Calculated properties

crystal, system, method, remark, result
gaseous Ta(CH2SiMe3)Cl4⁺, "doublet, cation of: tetrachloro(trimethylsilylmethyl)tantalum", ωB97X-D3(BJ), the ion is at best metastable, Ta(center)–C(ligand) distance 2.484 Å; Ta(center)–Cl(ligand) distance 2.236 Å; minimum bond angle θ(C–Ta–Cl) 79 degrees; maximum C-Ta-Cl angle 174 degrees; narrowest Cl–Ta–Cl angle 96 degrees; widest angle at tantalum between two Ta–Cl bonds 121 degrees
entrance-channel complex of the gas-phase Ta(CH3)Cl2F2 + HF → TaCl2F3 + CH4 protolysis, singlet spin state, ωB97X-D3(BJ), -, interatomic distance R(Ta-C) for the bond cleaved during the reaction 2.13 Å; Ta-C MBO (bond broken on reaction) 1.08; interatomic distance R(H-F) for the bond cleaved during the reaction 0.95 Å; H-F MBO (bond broken on reaction) 0.86; Ta–F separation for the bond created by the reaction 2.42 Å; Mayer bond order for the tantalum–fluorine bond established in the course of the reaction 0.23
reaction of TaH(CH3)2Cl2 with H2 to form TaH2(CH3)Cl2 and CH4 in the gas phase, -, ωB97X-D3(BJ), -, length of the reacting Ta–C bond in the first reactant 2.13 Å; Mayer bond order in reactant 1 of the Ta–C bond involved in the reaction 1.10; Ta Hirshfeld charge (first reactant) 0.63 e; bond length r(H–H) for the reacting bond of reactant 2 0.76 Å; Mayer bond order (MBO) of the second reactant's reacting H–H bond 1.00
gas-phase protolysis TaH3Cp2 + HCOOH → TaH3(HCOO)Cp + CpH, -, ωB97X-D3(BJ), -, length of the reacting Ta–C bond in the first reactant 2.38 Å; Mayer bond order in reactant 1 of the Ta–C bond involved in the reaction 2.00; Ta Hirshfeld charge (first reactant) 0.25 e; internuclear distance of the reacting H–O bond in the second reactant 0.97 Å; MBO of the reacting H–O bond in reactant 2 0.95